DFT results

ordered Ge0.5Si0.5O2(100) slab [Pmn21], t_film = 4.2 Å by PBE => electron affinity χ 6.62 eV
GaAlO3 [R-3], neutral Ga vacancy, 40-atom cell, from the pure elements by PBE (remark: doubtful: it includes the strain energy of another functional's geometry) => formation energy E_f 8.87 eV
ordered PtGe0.5Si0.5(100) slab [Pmn21], t_film = 7.3 Å by PBEsol => mean nearest-neighbor separation 2.402 Å, film thickness t from the outermost nuclear positions 5.820 Å, closest atom–atom distance 2.340 Å
ordered RuGe0.25Si0.75 [R3], neutral Ge antisite on the Si site, 32-atom supercell by HSE06@PBE => calculated width of the largest electronic gap close to E_F 0.642 eV, calculated electronic gap between occupied and empty levels 0.642 eV
TaMoSe4 [P-6m2], W substituting for Mo, under -0.75% of biaxial strain in the (0001) plane, 1 in 4 by PBE+D3(BJ) => near-Fermi-level density of states (DOS, window half-width ≈ 0.4 eV) 0.371 states/eV per atom
LaTeF(100) slab [P4/nmm], t_film = 10.6 Å by PBEsol => ionization potential (IP) 4.28 eV
ordered MgSn0.5Si0.5N2(100) slab [I-4], t_film = 7.1 Å by LDA => E_vac − E_F 5.77 eV
LuAl3O6 [R3], Lu-site Hg, substituted fraction x = 1/4 by mBJ => total spin magnetic moment of the cell 1 μB, largest on-site spin moment 0.174 μB